Calculated properties

[vdW-DF-C09] cubic CuPtSb in #216, neutral platinum vacancy (V_{Pt}), 24-atom cell, from the pure elements (remark: doubtful: it includes the strain energy of another functional's geometry): defect formation energy = 0.94 eV
[vdW-DF2] trigonal CdHgSeTe in #156, neutral cadmium-on-mercury antisite defect (Cd_{Hg}) (next to 4 Te), 48-atom cell, from the pure elements (remark: doubtful: it includes the strain energy of another functional's geometry): defect formation energy = -1.08 eV